DFT results

K2AgIn3Se6 in C2/c was studied in vdW-DF2, where its lattice constant a equals 12.171 Å, its lattice constant b equals 12.156 Å, its lattice constant c equals 21.991 Å and its cell angle β equals 98.36 degrees.
corundum-type Cr2O3 (r2SCAN-optimized structure) was studied in HSE06 (remark: on the structure from r²SCAN), where its electronic permittivity equals 5.27. In experiments on it, the electronic permittivity is 6.5 (square of refractive index).